DFT results

Task: estimate the DFT-r2SCAN result for Al₁₆InNi₃₁Hf₁₆ (space group I4̄m2).
Answer: formation enthalpy -0.60 eV atom⁻¹

Q: What does r2SCAN+rVV10 give for VCuTl₂Se₄ (space group Pmn2₁)?
A: The formation enthalpy is -0.57 eV atom⁻¹.

Task: estimate the r2SCAN+rVV10 result for NaSi₃BO₈ (space group P2₁).
Answer: formation enthalpy -2.87 eV atom⁻¹

Q: What does DFT-r2SCAN give for Al₃YN₄ (space group Pmc2₁)?
A: The formation enthalpy is -1.58 eV atom⁻¹.

Task: estimate the r2SCANh result for TiGe₅₃ (space group F4̄3m).
Answer: formation enthalpy 0.03 eV atom⁻¹

Q: What does DFT-r2SCAN give for CsScTe2 (space group I4/mcm)?
A: The formation enthalpy is -1.38 eV atom⁻¹.

Q: What does DFT-r2SCAN give for AlCu₂BS₄ (space group I4̄)?
A: The formation enthalpy is -0.70 eV atom⁻¹.

Q: What does HSEsol give for TaIn₃O₇ (space group P1̄)?
A: The formation enthalpy is -2.07 eV atom⁻¹.

Q: What does r2SCAN+rVV10 give for Sc32RuBi15Sb16 (space group Pm-3m)?
A: The formation enthalpy is -0.94 eV atom⁻¹.

Task: estimate the DFT-r2SCAN result for ordered Mo₄Ga₁.₂₅Al₁.₇₅B₄ (space group Cmm2).
Answer: formation enthalpy -0.43 eV atom⁻¹

Q: What does DFT-r2SCAN give for Fe₉MoSb₃ (space group Ama2)?
A: The formation enthalpy is 0.14 eV atom⁻¹.

Q: What does DFT-r2SCAN give for Tl₁₂Si₅O₁₆ (space group I23)?
A: The formation enthalpy is -1.71 eV atom⁻¹.